First-principles data

| compound | system | method | remark | quadrupole coupling eQVzz/h of ⁷⁵As [MHz] |
|---|---|---|---|---|
| zinc-blende GaAs | point defect Ag$_{\mathrm{Ga}}$, charge -1, spin 1/2, about C1 symmetry, nucleus: As with 4 Ga at 2.46 to 2.47 Å, 3.96 Å from the atom with the most spin | DD-PBE0 on HSE06 geometries | sensitive to the k-mesh; rough, as it's sensitive to the k-mesh | -7.74 |